- α-Al2O3 [R-3c], Zr on Al's site next to Zr on Al's site, charge +1, spin 1/2, about D3 symmetry, nucleus: O with 2 Al at 1.86 Å and 2 Zr at 2.16 Å, 2.16 Å from the atom with the most spin, mean of 3 alike: DD-PBE0 on HSE06 geometries ¹⁷O isotropic hyperfine coupling constant -7.25 MHz, uniaxial hyperfine constant b of the oxygen-17 nucleus (A∥ = a + 2b) -5.22 MHz, e²qQ/h for ¹⁷O -2.99 MHz, integrated spin magnetization in the atom's Voronoi volume 0.051 electrons
- monoclinic HfO2 [P21/c], Ti on Hf's site next to interstitial N, charge 0, spin 1/2, about C1 symmetry, nucleus: O with 1 Ti at 2.04 Å and 2 Hf at 2.04 Å, 2.61 Å from the atom with the most spin: PBEsol on HSE06 geometries (remark: this charge is never the stable one) ¹⁷O isotropic hyperfine coupling constant -6.30 MHz, uniaxial hyperfine constant b of the oxygen-17 nucleus (A∥ = a + 2b) -4.67 MHz, integrated spin magnetization in the atom's Voronoi volume 0.029 electrons
- cubic Y₂O₃, defect pair of substitutional germanium on the yttrium site and substitutional germanium on the yttrium site, charge +1, spin 1/2, on the Y site with 6 O at a mean 2.28 Å and the Y site with 6 O at a mean 2.28 Å, about C1 symmetry, nucleus: O with 1 Ge at 1.82 Å and 2 Y at 2.26 to 2.32 Å, 1.82 Å from the atom with the most spin: r2SCAN on HSE06 geometries (remark: this charge is never the stable one; in a test radical the isotropic part was over 25% off the all-electron value) ¹⁷O isotropic hyperfine coupling constant -49.4 MHz, uniaxial hyperfine constant b of the oxygen-17 nucleus (A∥ = a + 2b) -15.2 MHz
- HfZrO₄ [Pc], defect pair of substitutional fluorine on the oxygen site and substitutional tungsten on the hafnium site, polar orthorhombic phase, Hf and Zr in alternate (001) planes, charge +1, spin 1, on the O site with 2 Hf and 1 Zr at a mean 2.11 Å, about C1 symmetry, nucleus: O with 1 W at 2.07 Å, 2 Zr at 2.15 to 2.28 Å and 1 Hf at 2.23 Å, 2.07 Å from the atom with the most spin: DD-PBE0 on HSE06 geometries ¹⁷O isotropic hyperfine coupling constant 1.15 MHz, uniaxial hyperfine constant b of the oxygen-17 nucleus (A∥ = a + 2b) 2.13 MHz, integrated spin magnetization in the atom's Voronoi volume 0.066 electrons